Calculated properties

Crystal & Case & Method & Remark & Reaction energy E$_{rxn}$ (w.r.t. the isolated molecule and bare glass, by-product outgassed, negative if downhill) [eV] \\
\hline
OH-containing amorphous SiO$_{2}$ (OH/Si molar ratio 1/6, cell composition Si$_{36}$O$_{75}$H$_{6}$) & reaction Si-OH + H2S → Si-SH + H2O of one molecule with one Si-OH bond, at one 1.61 Å bond picked for a low transition state, with the attacked Si bonded to 4 O, and the leaving O to 1 H and 1 Si at an angle of 119° to the bond & PBE0-D3(BJ) on r2SCAN+rVV10 geometries & the same calculation in r2SCAN+rVV10 missed its lab check on reaction energies; the glass is a bond-switching model & 0.49 \\